| Compound | Symmetry | System | Method | Result | expt. |
|---|---|---|---|---|---|
| BaHfAs$_2$O$_8$ | P$\bar{3}$m1, No. 164 | cell parameters taken from BaHfP$_2$O$_8$ | DFT-r2SCAN | mean nearest-neighbor separation 1.791 angstrom; average distance from the As site to its 4 nearest neighbors 1.667 angstrom | - |
| Mg$_3$Ru$_2$In$_2$ | R$\bar{3}$m, No. 166 | - | DFT-r2SCAN | atomic volume 18.0 Å^3/atom | - |
| PdNiAu6 | I4/mmm | +1% biaxial strain in the (001) plane | DFT-PBEsol | atomic volume 15.9 Å^3/atom | - |
| Nb$_2$GaC MAX phase | P6$_3$/mmc, No. 194 | under uniaxial strain of +0.8% in the [11$\bar{2}$0] direction | DFT-HSE06 | atomic volume 14.3 Å^3/atom | - |
| LiTiRhPb | F$\bar{4}$3m, No. 216 | - | DFT-r2SCAN | formation energy from the elements -0.49 eV/atom | - |
| FeCo$_4$In$_5$ | P4/mmm, No. 123 | - | DFT-PBEsol | atomic volume 14.8 Å^3/atom | - |
| urea (CH$_4$N$_2$O) | - | 4 GPa | r²SCAN+rVV10 | conduction-band effective mass 0.73 m₀ | - |
| 21H-SiC | - | ε$_{biax}$ = +3% in the (0001) plane, all other strains zero | DFT-HSE06 | theoretical band gap 2.36 eV | unstrained SiC (phase not stated): band gap 3.26 eV |
| KNp$_2$Te$_6$ | Immm, No. 71 | ε$_{biax}$ = +1% in the (001) plane | DFT-HSE06 | electronic DOS in a window of about ±0.2 eV centered on the Fermi energy 0.318 states/eV per atom | - |
| Li2BaPH | Cmcm | - | SevenNet-0 (machine-learned potential) | frequency of the lowest Γ-point optical mode (negative values denote imaginary frequencies) 55.66 cm⁻¹ | - |
| KZnN3O6 | R3 | - | CAM-B3LYP | theoretical lowest direct bandgap 7.581 eV | - |
| Ta$_4$RhFe$_3$ | P4/mmm, No. 123 | - | DFT-HSE06 | net spin moment 0.61 μ_B/atom | - |